First-principles data

r²SCAN run on ThGeS [I4/mmm] finished: magnetization M = 0.00 μB per atom
r²SCAN run on NaAl2PS6 [I4/mcm, tetragonal] finished: magnetization M = 0.00 μB per atom
r²SCAN+U run on MnCrI4 [P2/c, monoclinic] finished: magnetization M = 0.00 μB per atom
r²SCAN+U run on LiCoAsO4 [Pnma] finished: magnetization M = 0.00 μB per atom
r²SCAN+rVV10 run on CsBaAs2P5 [P21/m, monoclinic] finished: magnetization M = 0.00 μB per atom
r²SCAN+U run on Cr2TiSnO8 [Imm2, orthorhombic] finished: magnetization M = 0.33 μB per atom
r²SCAN run on RbO3 [P21, monoclinic] finished: magnetization M = 0.00 μB per atom
r²SCAN run on SrMn3O4 [I-42m, tetragonal] finished: magnetization M = 0.00 μB per atom
r²SCAN run on Mn3Sb [Cmcm, orthorhombic] finished: magnetization M = 0.00 μB per atom
r²SCAN+rVV10 run on ordered CsCaBr0.5Cl2.5 [I422, tetragonal] finished: magnetization M = 0.00 μB per atom
r²SCAN+rVV10 run on scheelite RbRuO4 finished: magnetization M = 0.00 μB per atom
r²SCAN+U run on NaLaNiWO6 [P21/m, monoclinic] (remark: the magnetic order is undecided) finished: magnetization M = 0.00 μB per atom
r²SCAN+rVV10 run on Cs2NaVI6 [C2/m, monoclinic] (remark: the magnetic order is undecided) finished: magnetization M = 0.00 μB per atom
GGA-PBE run on La3Ni2O6 [I4/mmm, tetragonal] finished: magnetization M = 0.09 μB per atom
r²SCAN+rVV10 run on NaZr2AsTe2 [R-3m, rhombohedral] finished: magnetization M = 0.00 μB per atom
optB86b-vdW run on PdBr2 [C2/m, monoclinic] finished: magnetization M = 0.00 μB per atom